DFT results

Formula & System & Method & Remark & Core-level Ru 3d5/2 binding-energy shift (relative to Ru bonded to 10 C in gaseous RuCp2) [eV] \\
\hline
clean AlN(10-10) surface & Ru atom (bonded to 5 C, and to 2 N and 2 Al of the surface) of adsorbed RuCp2 (with a ligand detached from its metal), coverage 1.08 × 10¹⁴ cm⁻² & HSE06 ΔSCF on r²SCAN+rVV10 geometries & not checked against measurements; partly dissociated, with a bond stretched by over 18%; less sure for a transition metal in a compound & 0.53 \\